First-principles data

monoclinic CuNiFe4O8 (space group C2/m), (100) face, terminated by half a layer of Fe2O2, with O beneath by r2SCAN+U → surface energy 1.31 J/m²
beta-CrPO4, (010) face, terminated by half a layer of Cr, with 2 O beneath by r2SCAN+U → surface energy 1.13 J/m²
C14 YOs2 (space group P6_3/mmc), (10-11) face, terminated by half a layer of Os, with YOs beneath by DFT-r2SCAN → surface energy 2.27 J/m²
orthorhombic Y2S3 (space group Pnma), (100) face, S-terminated, with Y and S beneath by DFT-r2SCAN → surface energy 0.67 J/m²